DFT results

Formula  Symmetry  Method  Remark  Relative energy E<sub>rel</sub> (reference: Amm2 ordering) [meV per atom]
tetragonal BaSrZr<sub>2</sub>O<sub>6</sub>  P4/mmm  PET-OMAD-S (machine-learned potential)  doubtful: the cells may differ in a second way, such as a distortion that only some of them made, so their differences needn't come from the stated change  2.208
triclinic InGa<sub>2</sub>BP<sub>4</sub>  P1  GFN1-xTB (tight binding)  doubtful: this method may have relaxed the cell to another structure than the given one  -31.95